With r²SCAN+U, we obtain for La$_{4}$Co$_{3}$MnO$_{12}$ (P-1, triclinic) a bulk modulus divided by modulus of rigidity of 2.19, a longitudinal sound velocity v$_{L}$ of 6.14 km/s, a transverse acoustic velocity of 3.27 km/s, an average sound velocity of 3.65 km/s, a Debye temperature of 479 K and a κ$_{min}$ of 1.4 W/(m·K).
With DFT (r2SCAN), we obtain for CaLaPd$_{4}$Al$_{2}$ (P-6m2, hexagonal) (remark: metallic, and in good metals electrons carry most of the heat) a bulk modulus divided by modulus of rigidity of 2.56, a longitudinal sound velocity v$_{L}$ of 4.09 km/s, a transverse acoustic velocity of 2.07 km/s, an average sound velocity of 2.32 km/s, a Debye temperature of 254 K and a κ$_{min}$ of 0.62 W/(m·K).
With r²SCAN+rVV10, we obtain for C$_{10}$H$_{19}$NO (P2$_{1}$, monoclinic) a bulk modulus divided by modulus of rigidity of 1.85, a longitudinal sound velocity v$_{L}$ of 4.16 km/s, a transverse acoustic velocity of 2.33 km/s, an average sound velocity of 2.59 km/s, a Debye temperature of 395 K and a κ$_{min}$ of 1.3 W/(m·K).
Calculations on Cs2PdH4 (P42/mnm) with r²SCAN+rVV10 yield a bulk modulus divided by modulus of rigidity of 2.85, a longitudinal sound velocity v$_{L}$ of 2.32 km/s, a transverse acoustic velocity of 1.13 km/s, an average sound velocity of 1.27 km/s, a Debye temperature of 132 K and a κ$_{min}$ of 0.31 W/(m·K).
With DFT (r2SCAN), we obtain for Ca$_{2}$MgPd$_{4}$P$_{3}$ (P-4m2, tetragonal) (remark: metallic, and in good metals electrons carry most of the heat) a bulk modulus divided by modulus of rigidity of 3.03, a longitudinal sound velocity v$_{L}$ of 5.08 km/s, a transverse acoustic velocity of 2.43 km/s, an average sound velocity of 2.74 km/s, a Debye temperature of 313 K and a κ$_{min}$ of 0.82 W/(m·K).
With DFT (r2SCAN), we obtain for Sc$_{2}$MgNi$_{3}$ (P4/mmm, tetragonal) (remark: metallic, and in good metals electrons carry most of the heat) a bulk modulus divided by modulus of rigidity of 2.30, a longitudinal sound velocity v$_{L}$ of 5.59 km/s, a transverse acoustic velocity of 2.93 km/s, an average sound velocity of 3.28 km/s, a Debye temperature of 396 K and a κ$_{min}$ of 1.0 W/(m·K).
With DFT (r2SCAN), we obtain for LaNiCu2Zn (Imm2) (remark: metallic, and in good metals electrons carry most of the heat) a bulk modulus divided by modulus of rigidity of 4.03, a longitudinal sound velocity v$_{L}$ of 4.05 km/s, a transverse acoustic velocity of 1.75 km/s, an average sound velocity of 1.97 km/s, a Debye temperature of 229 K and a κ$_{min}$ of 0.64 W/(m·K).
Calculations on Hf$_{3}$N$_{4}$ (trihafnium tetranitride) (C2/m, monoclinic) with DFT (r2SCAN) yield a bulk modulus divided by modulus of rigidity of 1.60, a longitudinal sound velocity v$_{L}$ of 5.97 km/s, a transverse acoustic velocity of 3.49 km/s, an average sound velocity of 3.87 km/s, a Debye temperature of 488 K and a κ$_{min}$ of 1.3 W/(m·K).